Computed values

With r²SCAN+rVV10, we obtain for CaLaAu2Sb2 (space group P63/mmc) an elastic constant (C11) of 134 GPa, an elastic constant (C12) of 71.8 GPa, an elastic constant (C13) of 37.4 GPa, an elastic constant (C33) of 76.9 GPa and an elastic constant (C44) of 30.3 GPa.

Calculations on tetragonal CePm2PN5 (space group I4/mcm) with DFT-r2SCAN yield a hole mass (in the ab plane) of 0.88 m_e and a hole mass (along c) of 0.68 m_e.